compound; system; theory; remark; G(reactant complex) − G(separated reactants) at 25 °C [kJ mol⁻¹]; ΔG_TS1 relative to the sum of the isolated reactants (In–N bond making, T = 25 °C) [kJ mol⁻¹]; Gibbs energy change at 25 °C from the separated reactants to the first intermediate (bond uncleaved, metal bearing a new group other than water) [kJ mol⁻¹]; free energy at 25 °C of the second activated complex (3 hydrogen transfers) relative to the sum of the individual reactant free energies [kJ mol⁻¹]; relative Gibbs energy ΔG of INT2 (bond uncleaved, incoming non-water group bound to the metal, 25 °C, separated reactants as zero) [kJ mol⁻¹]; Gibbs free energy of TS3 (In-N bond cleavage) relative to the separated reactants at 25 °C [kJ mol⁻¹]
NH3-aided aqueous reaction of water with the InAs model cluster In(OH)2(H2O)-AsH2 that breaks the In–As bond; 3 further explicit waters, etchant at 1 mol/L, a path on which the metal first binds the new group; PBE0-D3(BJ)/SMD//B3LYP-D4; "this method missed its lab check; includes the metal's uptake of water; the metal may hold too few waters"; -17.2; 4.8; -30.7; 75.9; 34.1; 68.9